DFT results

Task: estimate the HSE06 ΔSCF on r²SCAN geometries result for an O atom (neighbours Zn at 1.84 Å (which has 3 O), Zn at 1.85 Å (4 O), Zn at 1.96 Å (4 O)) in reduced-density amorphous InGaZnO₄ (ρ = 4.75 g cm⁻³) (defect-free, melt-quenched sample 6) (remark: not checked against measurements; a learned potential made the glass).
Answer: core-level O 1s binding-energy shift (relative to its element's mean in the defect-free film) -0.37 eV